Calculated properties

Task: estimate the LAK on r2SCAN geometries result for an O atom (bonded to 1 In, 1 Ga and 1 Zn; 2.80 Å from the defect) at an O vacancy holding two H (charge +2; as one H on metal and a hydroxyl; the missing O was bonded to 2 Ga and 1 Zn; nearest metals Ga at 1.8 Å, Zn at 1.9 Å, Ga at 2.4 Å, In at 2.8 Å and Zn at 3.6 Å) in amorphous InGaZnO$_4$ quenched at 270 K/ps (remark: such values missed their lab check; a learned potential made the glass; includes a lasting rearrangement of the glass).
Answer: nuclear quadrupole coupling constant C_Q of ¹⁷O 4.52 MHz

Q: What does scalar-relativistic Hartree-Fock give for the Na + Mn system (two neutral atoms in free space) (head-on impact, CM-frame energies, lowest electronic state obtained) (remark: not checked against measurements)?
A: The apsis of the collision at 1 eV is 2.428 Å, the apsis of the collision at 3 eV is 1.992 Å, the apsis of the collision at 10 eV is 1.495 Å, the apsis of the collision at 30 eV is 1.177 Å, the apsis of the collision at 100 eV is 0.878 Å and the apsis of the collision at 300 eV is 0.615 Å.

Q: What does PBEsol give for anatase TiO$_2$:Ga,Sb (1 Ga and 1 Sb at Ti sites, 8-formula-unit cell) (lowest-energy arrangement identified, zero stress, space group P-42m, ideal anatase setting with a ≤ b, monodomain, clamped (constant-strain) response at 0 K) (remark: the same calculation in r2SCAN+rVV10 missed its lab check)?
A: The average total (electronic + ionic) dielectric constant is 35.8, the static dielectric tensor component ε$_{aa}$ is 43.6, the static κ along the b axis is 43.6 and the static ε$_r$ along c is 20.0.

Q: What does r2SCAN+rVV10 give for the reaction B-N + HF → B-F + H-N of one molecule with one B-N bond in amorphous sp²-bonded BN (at one 1.46 Å bond picked for a low transition state, with the attacked B bonded to 3 N, and the leaving N to 3 B at angles of 95° and 139° to the bond, in the product) (remark: the glass is a bond-switching model; other bonds change too)?
A: The B–N distance (attacked atom to leaving atom) is 2.55 Å, the distance between the attacked B and the F of the molecule is 1.37 Å, the F(molecule)–H(transferred) distance is 2.47 Å and the internuclear distance r from the migrating H to the leaving-group N is 1.02 Å.

Q: What does rev-vdW-DF2 give for CH$_3$NH* → CH$_3$* + NH* on Mo(321) (remark: not checked against measurements)?
A: The ΔE$_{rxn}$ (species adsorbed separately) is -0.91 eV.

Task: estimate the HSE06 on r2SCAN+rVV10 geometries result for N-substituted m-phase Hf$_{0.5}$Zr$_{0.5}$O$_2$ (P21/c) with an anion-site N fraction of 3.12% and a compensating O-vacancy fraction of 1.56% (Hf$_{16}$Zr$_{16}$O$_{61}$N$_2$ SQS supercell, one configuration, matched to the polar phase's (001) plane at +2% biaxial strain, own lowest-energy orientation) (remark: not checked against measurements).
Answer: computed energy gap (counting any defect levels) 4.9 eV

Q: What does HSE06 on r2SCAN geometries give for an O atom (bonded to 3 Ga; 3.10 Å from the defect) at interstitial H (charge +1; as a hydroxyl; nearest metals Ga at 2.4 Å, Zn at 2.4 Å, Ga at 2.6 Å, Ga at 3.1 Å and Ga at 3.2 Å) in a-Ga-Zn-O (cation ratio Ga:Zn = 5:1) (remark: such values missed their lab check; a learned potential made the glass)?
A: The nuclear quadrupole coupling constant C_Q of ¹⁷O is 6.02 MHz.

Task: estimate the ωB97M-V//ωB97X-D3(BJ) result for the dissociative attachment process e + C$_6$F$_{12}$O → F⁻ + CF$_3$CF$_2$C(O)C(CF$_3$)$_2$ in the gas phase (parent molecule: perfluoro(2-methyl-3-pentanone)) (remark: not checked against measurements).
Answer: E$_{th}$ (thermochemical, 0 K) 1.10 eV

Q: What does LC-ωPBE-D3(BJ)/SMD//B3LYP-D4 give for the aqueous reaction H3PO4 + Ge(OH)2(GeH3)2 → P(O)(OH)2(OGe(OH)2(GeH3)) + GeH4 (undissociated molecules at 1 mol/L in pure water, no explicit solvent) (remark: checked against only a few measurements)?
A: The ΔG at 25 °C is -31.3 kJ mol⁻¹.

Task: estimate the r2SCAN on HSE06 geometries result for F on C's site next to interstitial F in 4H-SiC (P63mc) (4H polytype, charge +1, spin 1/2, on the quasi-cubic site of C, about C1 symmetry, nucleus: F with 2 Si at 1.76 to 1.82 Å, part of the defect, 1.82 Å from the atom with the most spin) (remark: probably depends on the cell's size).
Answer: atomic spin population (Voronoi partitioning) 0.030 electrons

Task: estimate the scalar-relativistic ωB97M-V result for the N + Pd system (two neutral atoms in free space) (lowest-energy state found, with respect to the isolated atoms) (remark: not checked against measurements).
Answer: interaction energy ΔE$_{int}$ at 1 Å 36.34 eV, interaction energy ΔE$_{int}$ at 1.1 Å 20.67 eV, interaction energy ΔE$_{int}$ at 1.2 Å 11.10 eV, interaction energy ΔE$_{int}$ at 1.3 Å 5.299 eV, interaction energy ΔE$_{int}$ at 1.4 Å 1.884 eV and interaction energy ΔE$_{int}$ at 1.5 Å -0.049 eV

Q: What does transition-state theory on rev-vdW-DF2//r2SCAN+rVV10 give for MoCl5 adsorbed on TiN(111) slab with NH groups filling all the positions that would continue the N sublattice (0.93 nm² surface unit cell, gas-phase pressure of 10 Pa) (remark: not checked against measurements; crowded by its periodic images; the adsorbed molecule is an ion)?
A: The log10 of the equilibrium fractional coverage by the intact molecule at 250 °C, ignoring reactions is 0.0.